Relaxed structures from a DFT study of V on Si's site at the Si core of the 90° Shockley partial in SiC (F-43m)

They can include metastable forms and reference structures, such as a clean host or a free molecule. Learned potentials proposed many of the starting structures, and made any amorphous part.

The defect in the dipole's cell (C288Si287V, net moment 1 μB), relaxed in r2SCAN:
576
Lattice="15.0888 -15.1411 0.0158 16.9147 15.1411 -0.0209 0 0 12.3218" pbc="T T T"
Si 17.451 -12.282 0.011
C 12.054 -10.416 0.01
Si 13.836 -9.779 0.009
C 8.446 -7.879 0.017
C 13.826 -7.884 0.007
Si 15.61 -7.254 0.006
C 15.649 -5.364 0.005
C 20.929 -5.381 0.006
Si 22.701 -4.787 0.022
Si 6.611 -4.678 0.012
Si 17.436 -4.733 0.003
C 22.754 -2.901 0.024
C 27.844 -2.918 0.007
C 6.449 -2.784 0.015
C 12.215 -2.827 0.002
C 17.544 -2.844 0.001
Si 2.865 -2.192 0.012
Si 14.046 -2.2 0.003
C 2.606 -0.304 0.032
C 14.297 -0.315 0.003
Si 0.802 0.323 0.004
Si 6.006 0.402 0.014
C 16.279 2.212 -0.002
C 27.266 2.158 0.005
Si 18.08 2.844 -0.006
Si 29.042 2.829 -0.006
Si 12.821 2.893 -0.001
C 18.154 4.735 0.001
C 23.55 4.685 0.029
C 12.864 4.76 0.005
Si 25.352 5.333 0.005
Si 14.628 5.375 0.002
Si 19.951 5.358 0.005
C 9.339 7.239 -0.003
C 14.635 7.253 0.006
C 19.968 7.257 0.003
Si 11.103 7.849 0.019
Si 16.399 7.887 0
Si 21.759 7.894 0.008
C 11.081 9.712 0.047
C 16.361 9.774 -0.004
C 21.734 9.799 -0.002
Si 12.826 10.353 0.005
Si 18.125 10.41 -0.007
C 18.023 12.299 -0.014
Si 14.468 12.907 -0.017
Si 10.907 0.487 0.131
Si 23.544 2.758 0.065
Si 24.524 -2.324 0.17
C 25.056 -0.5 0.606
Si 8.791 0.489 1.163
C 26.589 -0.494 1.316
C 13.049 -12.936 1.547
C 14.737 -10.406 1.549
C 20.025 -10.359 1.532
Si 16.504 -9.77 1.548
C 11.134 -7.891 1.548
C 16.492 -7.884 1.545
C 21.776 -7.882 1.537
Si 12.933 -7.256 1.549
Si 23.546 -7.295 1.55
Si 18.262 -7.249 1.544
C 12.974 -5.355 1.549
C 18.295 -5.368 1.543
C 7.558 -5.291 1.548
Si 20.069 -4.753 1.545
Si 9.39 -4.677 1.518
Si 14.778 -4.73 1.547
C 20.153 -2.868 1.54
C 9.49 -2.777 1.497
C 14.89 -2.838 1.549
Si 11.365 -2.166 1.54
Si 16.703 -2.204 1.54
C 22.173 -0.381 1.489
C 16.939 -0.317 1.526
Si 18.764 0.312 1.498
Si 30.169 0.311 1.512
C 3.252 2.234 1.534
C 13.646 2.217 1.54
C 18.961 2.201 1.528
C 8.444 2.314 1.464
Si 15.424 2.849 1.54
Si 20.796 2.807 1.533
Si 4.971 2.916 1.52
Si 10.196 2.941 1.523
C 15.494 4.736 1.542
C 20.847 4.712 1.543
C 26.244 4.667 1.539
C 10.217 4.79 1.537
Si 6.694 5.402 1.507
Si 11.987 5.377 1.544
Si 17.274 5.369 1.541
C 17.29 7.26 1.541
C 22.669 7.257 1.55
Si 13.746 7.871 1.547
Si 19.071 7.893 1.541
C 13.712 9.747 1.549
C 19.039 9.789 1.536
Si 15.461 10.394 1.537
Si 20.819 10.438 1.537
C 15.367 12.28 1.524
Si 17.104 12.931 1.525
C 16.882 14.822 1.519
Si 14.81 -12.295 1.551
Si 11.132 -9.806 1.552
Si 7.548 -7.227 1.559
C 23.543 -5.447 1.558
Si 25.292 -4.84 1.625
C 3.804 -2.807 1.565
Si 21.927 -2.272 1.553
Si 26.964 -2.33 1.555
Si 5.585 -2.132 1.575
C 11.752 -0.304 1.587
C 5.319 -0.245 1.612
Si 3.466 0.349 1.566
Si 13.499 0.326 1.557
Si 26.268 2.728 1.552
Si 22.655 5.332 1.568
C 11.988 7.24 1.556
C 25.263 -2.996 1.715
C 24.383 2.109 1.657
Si 23.921 0.233 1.869
C 9.089 -0.282 2.893
Si 8.617 -2.112 3.017
C 29.274 -0.337 3.011
Si 21.342 0.27 3.019
Si 27.399 0.264 2.964
Si 7.574 2.946 3.014
C 7.578 4.801 3.041
C 15.71 -12.926 3.09
Si 17.458 -12.284 3.094
C 12.051 -10.424 3.089
C 17.392 -10.4 3.087
Si 13.834 -9.783 3.088
Si 19.146 -9.756 3.082
C 8.444 -7.883 3.097
C 13.826 -7.889 3.087
C 19.131 -7.885 3.083
Si 15.61 -7.256 3.085
Si 20.895 -7.274 3.08
Si 10.243 -7.239 3.089
C 15.651 -5.367 3.085
C 20.905 -5.416 3.084
C 10.27 -5.321 3.082
Si 22.671 -4.846 3.092
Si 12.091 -4.71 3.091
Si 17.435 -4.734 3.083
Si 6.655 -4.632 3.092
C 22.678 -3.02 3.089
C 27.846 -2.905 3.102
C 12.191 -2.811 3.106
C 17.541 -2.847 3.08
C 6.647 -2.663 3.089
Si 2.855 -2.196 3.094
Si 14.038 -2.194 3.095
Si 19.33 -2.223 3.077
C 2.614 -0.305 3.089
C 14.298 -0.309 3.11
C 19.549 -0.334 3.056
Si 0.815 0.324 3.072
Si 10.863 0.344 3.089
Si 16.106 0.324 3.085
C 11.013 2.234 3.059
C 16.285 2.212 3.077
C 21.659 2.158 3.096
C 27.241 2.163 3.065
C 5.817 2.357 3.067
Si 18.087 2.842 3.073
Si 29.03 2.818 3.061
Si 12.788 2.852 3.075
C 12.845 4.733 3.083
C 18.159 4.736 3.078
C 23.546 4.683 3.129
Si 25.352 5.329 3.087
Si 9.341 5.397 3.072
Si 14.617 5.361 3.082
Si 19.957 5.36 3.082
C 9.338 7.25 3.082
C 14.628 7.243 3.085
C 19.977 7.267 3.08
Si 11.107 7.845 3.102
Si 16.395 7.882 3.081
Si 21.772 7.909 3.085
C 11.09 9.697 3.129
C 16.358 9.769 3.077
C 21.764 9.834 3.076
Si 12.826 10.356 3.094
Si 18.122 10.407 3.075
C 18.017 12.296 3.068
Si 14.462 12.916 3.057
Si 6.005 0.507 3.212
Si 23.533 2.759 3.185
Si 24.358 -2.349 3.267
C 23.845 -0.514 3.731
Si 8.101 0.508 4.248
C 22.306 -0.502 4.404
C 26.732 -0.381 4.548
C 8.435 2.318 4.548
C 13.035 -12.94 4.623
Si 14.805 -12.301 4.628
C 14.733 -10.411 4.629
C 20.027 -10.361 4.63
Si 11.151 -9.785 4.631
Si 16.502 -9.773 4.627
C 11.145 -7.88 4.627
C 16.49 -7.887 4.626
C 21.778 -7.881 4.62
Si 12.939 -7.252 4.627
Si 18.259 -7.253 4.623
Si 23.547 -7.285 4.637
Si 7.545 -7.23 4.637
C 12.98 -5.357 4.625
C 18.29 -5.375 4.624
C 23.545 -5.43 4.644
C 7.552 -5.298 4.633
Si 20.063 -4.766 4.623
Si 9.371 -4.668 4.625
Si 14.782 -4.731 4.625
C 20.14 -2.892 4.62
C 3.805 -2.829 4.625
C 14.897 -2.842 4.627
C 9.408 -2.739 4.624
Si 21.909 -2.329 4.611
Si 26.958 -2.273 4.632
Si 16.706 -2.204 4.622
Si 5.575 -2.143 4.628
C 16.942 -0.318 4.62
Si 3.413 0.337 4.646
Si 13.437 0.338 4.646
Si 18.744 0.316 4.602
Si 30.148 0.308 4.571
C 3.25 2.231 4.622
C 13.635 2.22 4.62
C 18.949 2.206 4.617
Si 15.422 2.846 4.617
Si 20.776 2.821 4.621
Si 26.338 2.807 4.638
Si 4.974 2.912 4.62
Si 10.192 2.898 4.597
C 15.492 4.734 4.621
C 20.84 4.722 4.627
C 26.279 4.712 4.622
C 10.214 4.764 4.608
Si 22.648 5.343 4.649
Si 6.697 5.4 4.593
Si 11.982 5.368 4.625
Si 17.274 5.365 4.619
C 11.986 7.233 4.638
C 17.289 7.256 4.62
C 22.665 7.262 4.631
Si 13.746 7.865 4.627
Si 19.07 7.888 4.62
C 13.715 9.74 4.628
C 19.036 9.781 4.614
Si 15.46 10.395 4.616
Si 20.815 10.424 4.614
C 15.365 12.285 4.603
Si 17.104 12.931 4.604
C 16.883 14.824 4.585
Si 25.301 -4.828 4.683
C 25.278 -2.976 4.74
Si 11.305 -2.158 4.651
C 5.158 -0.28 4.679
C 11.575 -0.272 4.693
C 24.556 2.142 4.741
Si 24.987 0.259 4.954
C 7.821 -0.285 5.96
Si 21.515 0.261 6.048
Si 8.321 -2.139 6.094
C 19.637 -0.337 6.102
C 29.357 -0.34 6.126
Si 27.564 0.263 6.082
C 21.69 2.159 6.138
C 5.87 2.258 6.144
Si 7.585 2.933 6.1
C 7.577 4.789 6.127
Si 9.343 5.385 6.147
C 18.027 12.299 6.146
Si 14.467 12.906 6.144
C 15.705 -12.927 6.17
Si 17.454 -12.284 6.171
C 12.055 -10.418 6.172
C 17.393 -10.397 6.168
Si 13.836 -9.78 6.17
Si 19.145 -9.741 6.162
C 8.444 -7.879 6.178
C 13.827 -7.886 6.168
C 19.137 -7.868 6.163
Si 15.61 -7.255 6.167
Si 20.906 -7.254 6.161
Si 10.245 -7.243 6.166
C 15.651 -5.365 6.166
C 20.929 -5.381 6.166
C 10.278 -5.33 6.153
Si 22.701 -4.787 6.183
Si 6.602 -4.693 6.173
Si 12.097 -4.718 6.163
Si 17.437 -4.733 6.164
C 22.755 -2.901 6.184
C 27.843 -2.918 6.168
C 6.524 -2.802 6.169
C 12.203 -2.826 6.162
C 17.547 -2.844 6.161
Si 2.872 -2.194 6.173
Si 14.042 -2.199 6.163
Si 19.342 -2.22 6.153
C 2.609 -0.307 6.191
C 14.296 -0.315 6.163
Si 0.805 0.322 6.164
Si 16.095 0.323 6.152
Si 6.045 0.363 6.175
C 16.278 2.212 6.158
C 27.266 2.157 6.166
C 11.07 2.343 6.152
Si 18.08 2.844 6.155
Si 23.544 2.758 6.226
Si 29.042 2.828 6.155
Si 12.823 2.896 6.16
C 18.153 4.735 6.161
C 23.549 4.685 6.19
C 12.866 4.762 6.166
Si 25.352 5.333 6.166
Si 14.629 5.377 6.163
Si 19.95 5.357 6.166
C 9.339 7.239 6.157
C 14.636 7.254 6.167
C 19.967 7.255 6.163
Si 11.103 7.849 6.18
Si 16.4 7.888 6.161
Si 21.756 7.89 6.168
C 11.081 9.712 6.208
C 16.362 9.774 6.157
C 21.731 9.792 6.158
Si 12.826 10.353 6.166
Si 18.126 10.41 6.154
Si 24.524 -2.325 6.331
Si 10.914 0.497 6.298
C 25.056 -0.5 6.767
Si 8.812 0.503 7.324
C 26.589 -0.494 7.477
C 9.415 -2.734 7.608
C 8.446 2.317 7.625
C 13.05 -12.937 7.707
Si 14.811 -12.296 7.71
C 14.737 -10.407 7.709
C 20.028 -10.364 7.689
Si 11.133 -9.806 7.712
Si 16.504 -9.771 7.707
C 11.134 -7.891 7.707
C 16.493 -7.884 7.706
C 21.776 -7.882 7.698
Si 12.934 -7.257 7.708
Si 23.546 -7.295 7.71
Si 7.547 -7.228 7.721
Si 18.262 -7.249 7.704
C 12.975 -5.356 7.706
C 18.295 -5.368 7.704
C 23.543 -5.447 7.72
C 7.553 -5.293 7.71
Si 20.07 -4.753 7.706
Si 9.373 -4.663 7.671
Si 14.779 -4.731 7.706
C 20.154 -2.869 7.7
C 3.822 -2.81 7.717
C 14.892 -2.838 7.705
Si 21.927 -2.272 7.714
Si 26.964 -2.33 7.716
Si 11.349 -2.155 7.688
Si 16.705 -2.204 7.698
Si 5.609 -2.142 7.731
C 22.173 -0.381 7.65
C 11.757 -0.301 7.75
C 16.94 -0.317 7.686
Si 3.471 0.345 7.721
Si 13.502 0.327 7.719
Si 18.764 0.312 7.659
Si 30.169 0.311 7.672
C 3.255 2.231 7.693
C 13.647 2.218 7.701
C 18.962 2.201 7.689
Si 26.268 2.728 7.713
Si 15.425 2.85 7.701
Si 20.796 2.807 7.694
Si 4.976 2.908 7.674
Si 10.198 2.944 7.685
C 15.495 4.736 7.703
C 20.847 4.712 7.704
C 26.244 4.667 7.7
C 10.218 4.793 7.699
Si 22.655 5.332 7.729
Si 6.694 5.402 7.667
Si 11.988 5.379 7.705
Si 17.275 5.369 7.702
C 11.988 7.241 7.717
C 17.29 7.26 7.702
C 22.668 7.256 7.711
Si 13.747 7.871 7.708
Si 19.071 7.893 7.702
C 13.713 9.748 7.71
C 19.04 9.789 7.697
Si 15.461 10.394 7.697
Si 20.821 10.434 7.697
C 15.367 12.28 7.684
Si 17.104 12.93 7.684
C 16.881 14.821 7.678
Si 25.292 -4.84 7.786
C 5.326 -0.255 7.769
C 24.383 2.109 7.818
C 25.263 -2.996 7.876
Si 23.921 0.233 8.03
C 9.091 -0.276 9.054
Si 27.399 0.264 9.124
C 15.71 -12.926 9.249
C 12.051 -10.424 9.249
C 17.393 -10.4 9.247
Si 13.834 -9.783 9.248
Si 19.146 -9.756 9.239
C 13.826 -7.889 9.247
C 19.131 -7.885 9.242
Si 15.61 -7.256 9.246
Si 20.895 -7.273 9.24
Si 10.243 -7.237 9.243
C 15.651 -5.367 9.245
C 20.905 -5.416 9.246
C 10.269 -5.315 9.226
Si 12.092 -4.708 9.245
Si 17.436 -4.734 9.243
C 12.195 -2.81 9.247
C 17.541 -2.847 9.24
Si 2.857 -2.195 9.247
Si 14.041 -2.194 9.246
Si 19.33 -2.223 9.238
Si 8.615 -2.103 9.187
C 2.614 -0.304 9.245
C 19.549 -0.334 9.217
C 29.275 -0.337 9.172
Si 0.815 0.324 9.23
Si 16.108 0.324 9.246
Si 21.342 0.27 9.179
C 11.013 2.235 9.22
C 16.286 2.212 9.238
C 27.241 2.163 9.226
C 5.814 2.359 9.227
Si 18.088 2.842 9.234
Si 29.031 2.818 9.221
Si 7.572 2.949 9.171
Si 12.789 2.853 9.237
C 12.845 4.733 9.244
C 18.16 4.736 9.239
C 7.577 4.802 9.202
Si 25.353 5.33 9.248
Si 9.341 5.397 9.234
Si 14.618 5.362 9.243
Si 19.957 5.361 9.244
C 14.628 7.243 9.246
C 9.338 7.25 9.243
C 19.978 7.267 9.241
Si 16.395 7.882 9.242
Si 21.773 7.91 9.247
C 16.358 9.77 9.238
C 21.764 9.835 9.238
Si 18.122 10.408 9.235
C 18.018 12.296 9.224
Si 14.462 12.916 9.217
Si 17.458 -12.284 9.251
C 8.445 -7.882 9.258
Si 22.671 -4.846 9.253
Si 6.656 -4.63 9.258
C 22.678 -3.02 9.25
C 27.846 -2.905 9.263
C 6.648 -2.662 9.26
C 14.302 -0.309 9.27
Si 10.866 0.345 9.252
C 21.659 2.158 9.257
Si 23.533 2.759 9.347
C 23.546 4.684 9.29
Si 11.107 7.845 9.263
C 11.09 9.697 9.29
Si 12.826 10.356 9.255
Si 24.358 -2.348 9.428
Si 5.995 0.508 9.365
C 23.845 -0.514 9.892
Si 8.079 0.516 10.388
C 22.306 -0.502 10.565
C 9.484 -2.761 10.738
C 26.732 -0.381 10.709
Si 30.149 0.308 10.731
C 8.432 2.321 10.706
C 16.883 14.825 10.744
C 13.035 -12.939 10.783
Si 14.804 -12.3 10.788
C 14.733 -10.41 10.789
C 20.024 -10.355 10.789
Si 11.151 -9.783 10.79
Si 16.502 -9.773 10.787
C 11.144 -7.877 10.783
C 16.489 -7.887 10.787
C 21.777 -7.88 10.782
Si 12.939 -7.251 10.786
Si 18.259 -7.253 10.783
Si 23.547 -7.285 10.798
Si 7.547 -7.227 10.799
C 12.979 -5.355 10.782
C 18.29 -5.374 10.784
C 23.545 -5.43 10.806
C 7.558 -5.291 10.795
Si 20.063 -4.766 10.784
Si 25.301 -4.828 10.845
Si 9.384 -4.672 10.78
Si 14.782 -4.73 10.784
C 20.139 -2.892 10.782
C 3.79 -2.825 10.779
C 14.896 -2.841 10.784
Si 21.909 -2.329 10.772
Si 26.959 -2.273 10.793
Si 11.332 -2.161 10.801
Si 16.706 -2.204 10.782
Si 5.555 -2.133 10.79
C 5.146 -0.271 10.836
C 16.943 -0.318 10.782
Si 3.403 0.341 10.804
Si 13.441 0.338 10.807
Si 18.745 0.316 10.764
C 3.244 2.234 10.781
C 13.636 2.22 10.781
C 18.95 2.206 10.778
Si 15.423 2.846 10.778
Si 20.776 2.822 10.782
Si 26.338 2.808 10.799
Si 4.966 2.921 10.777
Si 10.19 2.897 10.757
C 15.493 4.734 10.782
C 20.84 4.723 10.788
C 26.279 4.712 10.783
C 10.213 4.763 10.769
Si 22.648 5.345 10.811
Si 6.696 5.401 10.754
Si 11.982 5.367 10.786
Si 17.274 5.366 10.78
C 11.986 7.233 10.799
C 17.289 7.256 10.781
C 22.667 7.264 10.792
Si 13.746 7.865 10.788
Si 19.07 7.889 10.781
C 13.715 9.74 10.789
C 19.036 9.782 10.775
Si 15.46 10.395 10.777
Si 20.814 10.429 10.775
C 15.366 12.285 10.763
Si 17.105 12.932 10.762
C 25.278 -2.976 10.901
C 11.585 -0.274 10.851
C 24.557 2.143 10.902
Si 24.988 0.259 11.115
C 7.749 -0.221 12.11
Si 21.515 0.261 12.209
Si 27.565 0.263 12.243
C 15.703 -12.926 12.331
C 17.392 -10.395 12.329
Si 19.144 -9.738 12.323
C 19.136 -7.866 12.324
Si 20.906 -7.254 12.322
Si 10.247 -7.245 12.326
C 10.285 -5.337 12.312
Si 12.101 -4.719 12.323
Si 19.341 -2.22 12.314
V 8.338 -2.106 12.258
C 19.637 -0.337 12.263
C 29.358 -0.34 12.287
Si 16.096 0.323 12.313
C 21.691 2.16 12.299
C 5.852 2.282 12.305
C 11.066 2.336 12.313
Si 7.58 2.931 12.262
C 7.575 4.788 12.288
Si 9.342 5.384 12.308
